Computed values

formula	system	method	remark	result
Si4O5N2 on (001)-oriented Si	Si atom (bonded to 1 H at 1.49 Å, 2 O at 1.62 to 1.64 Å and 1 Si at 2.48 Å; bonded to the added H; 0.1 Å into the Si from the interface) at interstitial H (charge 0; spin moment 1 μB; 0.4 Å into the Si from the interface) in a stack	HSE06	one small model of the interface	intrinsic-atomic-orbital (IAO) charge of Si (ground state) 1.19 e
Cl atom transfer from adsorbed Al(C2H5)Cl to the Al-terminated RuAl(100) surface, leaving Al(C2H5)*	-	RPBE//rev-vdW-DF2	this method puts whole depositions too far uphill	reaction energy (each species adsorbed separately) 0.39 eV